According to r²SCAN+rVV10 with HSE06 band edges, a film of CoSi(111) (P2_13) on BaI2(001) (Pnma) (remark: this method failed a lab check: a barrier's change between two metals on one substrate) has an electron barrier of 1.46 eV and a hole barrier of 2.44 eV. At the r²SCAN+rVV10 level, GeO2(110) (P4_2/mnm)/CsS(011) (Immm) shows a work of separation of 0.359 J/m², a shortest distance across of 2.96 Å and an interface dipole of 2.61 eV. At the r²SCAN+rVV10 with HSE06 band edges level, F-43m BP(110) on F-43m CdSe(110), fit 2 shows a valence offset (film less substrate) of 1.50 eV and a conduction offset (film less substrate) of 2.06 eV. At the r²SCAN+rVV10 level, Fm-3m NaF(100) on P-4m2 InGaSb2(001) [zincblende (100)] shows a work of separation of 0.301 J/m², a shortest distance across of 2.11 Å and an interface dipole of -1.90 eV. According to r²SCAN+rVV10, C2/m NbAs2(001) on Fm-3m CoSi2(111), fit 2 has a work of separation of 2.86 J/m², a shortest distance across of 2.42 Å and a contact potential of -1.12 eV. According to r²SCAN, the Sn3Pt–amorphous ZrO2 interface (remark: a learned potential made the glass; this method failed a lab check: effective work function on HfO₂) has an effective work function of 4.26 eV. At the r²SCAN+rVV10 level, BeSe(100) (F-43m)/CaWO4(001) (I4_1/a) shows a work of separation of 1.35 J/m², a shortest distance across of 1.64 Å and an interface dipole of 1.23 eV. According to r²SCAN+rVV10 with HSE06 band edges, a film of V(110) (Im-3m) on BaTiO3(100) (Amm2), fit 2 (remark: this method failed a lab check: a barrier's change between two metals on one substrate) has an electron barrier of 0.162 eV and a hole barrier of 3.35 eV. According to r²SCAN, the (011) surface of LiBaAlF6 (P21/c) has a surface energy of 0.54 J/m2. At the r²SCAN+rVV10 level, Al(111) (Fm-3m)/CaMg2Sb2(0001) (P-3m1) shows a shortest distance across of 2.78 Å and an interface dipole of 0.570 eV. According to r²SCAN+rVV10, I41/amd YSi2(001) on P42/nmc HfO2(001) has a shortest distance across of 1.73 Å and an interface dipole of 0.288 eV. At the r²SCAN+rVV10 level, a WTeS/WS2 van der Waals heterostructure shows a binding energy of 17.9 meV/Å², a spacing of 3.37 Å and an interface dipole of 0.0250 eV.